Computed values

SrMg2Au in Cmcm, (110) surface, 8.2 Å film; HSE06 hybrid DFT (remark: doubtful: it includes the strain energy of another functional's geometry); specific surface energy 0.79 J/m2